Simulation summary

| Crystal | Space group | Case | Theory | Remark | Result |
|---|---|---|---|---|---|
| cristobalite-like GeSe2 | I-42d, no. 122 | Nb_Ge | DFT-HSE06 | - | minimum Nb–Se interatomic distance in charge state +1 2.41 Å; displacement of Nb from the lattice site in charge state +1 0.03 Å; minimum Nb–Se interatomic distance in charge state 0 2.43 Å; displacement of Nb from the lattice site in charge state 0 0.01 Å; minimum Nb–Se interatomic distance in charge state -2 2.47 Å; displacement of Nb from the lattice site in charge state -2 0.34 Å |
| W(110)/monoclinic HfO2(010)/W(110) with an excess of 5.6 O atoms nm⁻² | - | W atom (bonded to 1 H at 1.84 Å and 10 W at 2.65 to 3.18 Å; bonded to the added H; 2.1 Å into the electrode from the electrode's outer plane) at interstitial H (3.3 Å into the electrode from the electrode's outer plane) in a stack | DFT-r2SCAN | one small model of the interface | net atomic charge of W from Bader analysis of the ground state 0.14 e |
| initially bare monoclinic HfO2(-111), then modified (O replaced by S: 6.9 per nm²) | - | recoil ejection of HfS from the surface, kick along the outward normal to the group HfS as a whole with ligands that it shared with its neighbours, which has 4 Hf-S and 1 S-Hf bonds to the surface and whose Hf lies 1.21 Å below the highest atom, 1.31 nm² cell at 0 K, one trajectory after a recoil of 16.34 eV, the departing fragment being the kicked atoms with any ligands that hung on them, less any that have broken away | r2SCAN molecular dynamics | - | restoring (binding) force on the ejecting fragment at 120.43 fs 4.14 eV/Å; restoring (binding) force on the ejecting fragment at 147.43 fs 1.95 eV/Å; restoring (binding) force on the ejecting fragment at 183.43 fs 1.84 eV/Å; restoring (binding) force on the ejecting fragment at 234.12 fs 0.37 eV/Å; restoring (binding) force on the ejecting fragment at 297.11 fs 0.69 eV/Å; restoring (binding) force on the ejecting fragment at 360.11 fs -0.21 eV/Å |
| monoclinic ZrO2 | - | F_i–F_O center, -1 charge state, spin-1/2, at the O site with 3 Zr neighbors at an average distance of 2.09 Å, near-C1 symmetry | PBEsol on HSE06 geometries | - | total spin population on the F atoms 0.03 electrons; total spin population on the O atoms 0.26 electrons; total spin population on the Zr atoms 0.71 electrons |
| amorphous In-Ga oxide (In:Ga = 1:1) | - | O atom (bonded to 3 Ga; 3.41 Å from the defect) at interstitial H (charge -1; as a hydroxyl; nearest metals Ga at 2.3 Å, Ga at 2.6 Å, In at 2.6 Å, Ga at 2.7 Å and In at 2.7 Å) | DFT-r2SCAN | not checked against measurements; a learned potential made the glass; metals trap two of the electrons, and in HSE06 such forms are almost never as stable as charge +1; includes a lasting rearrangement of the glass; without the cell's charged background, about 0.2 eV higher per unit of positive charge; with the core hole its sign may differ | initial-state O 1s core-level binding energy shift relative to the O average in the defect-free film 0.36 eV; O 1s binding energy shift without final-state effects, relative to the same atom in the absence of the defect 0.02 eV |
| CH3 on Si(111) whose top Si atoms each carry one H | - | coverage 0.87 per nm², reacted: CH4 (with H from the surface, unbound) | HSE06-D3//r2SCAN+rVV10 | not checked against measurements; other products may be lower | reaction energy for chemisorption from the gas, with reaction at the surface (negative = exothermic) -1.45 eV |
| GaF3(01-12) surface at a six-coordinate site | - | reaction Ga(TMEDA)* + 3 F* → Ga vacancy + GaF3(TMEDA)(g) (TMEDA = tetramethylethylenediamine) at a top Ga atom (originally bonded to 6 F), 2.01 nm² supercell | HSE06-D3(BJ)//r2SCAN+rVV10 | not checked against measurements | E_des of the etch product 4.91 eV |
| Mo/Si-terminated tetragonal MoSi2(110) with adsorbed cyclo[CH(SiH3)CHCHCHCH] | - | - | detailed balance with unit sticking on r2SCAN+rVV10//rev-vdW-DF2 | the same calculation in rev-vdW-DF2 missed its lab check on binding energies; some starts fell apart, so it may be short-lived | log10(k_d/s⁻¹) for desorption at 200 °C -8.1; log10(k_d/s⁻¹) for desorption at 300 °C -3.3; log10(k_d/s⁻¹) for desorption at 400 °C 0.1 |
| HfO2:Y,Nb (6.25 and 6.25 cat%, respectively) in the monoclinic P21/c phase | - | +2% biaxial strain relative to the polar phase's (001) plane, lowest-energy orientation for this phase, one Hf28Y2Nb2O64 SQS cell | DFT-r2SCAN | not checked against measurements | energy relative to the polar o-phase (Pca2_1) film -84.3 meV per formula unit |
| amorphous Ga-Zn oxide (Ga:Zn = 1:5) | - | O atom (bonded to 1 Ga and 3 Zn at 1.84 to 2.09 Å), defect-free, quenched sample 6 | HSE06 on r2SCAN geometries | such values missed their lab check; a learned potential made the glass; the sign means little, as η is near 1 | nuclear quadrupole coupling constant C_Q of ¹⁷O 3.20 MHz |
| bare ZnO(10-10) in the wurtzite structure | - | ordered monolayer of the thiol C11H22S (R-SH → RS* + H*, R = undec-10-enyl, H* on a surface anion), surface density 3.98 molecules per nm², 2 in each cell | r2SCAN+rVV10 on rev-vdW-DF2 geometries | this kind of calculation missed its lab check; such changes were mostly too negative | coating-induced vacuum level shift without band bending -0.46 eV |
| interstitial Y in amorphous Zr2Al2O7 | - | q = +3 e, averaged over the simulation cells | r2SCAN+rVV10 on r2SCAN geometries | not checked against measurements; a learned potential made the glass; a lower path may be missing | overall barrier to travel 10 Å from the most stable position 4.45 eV |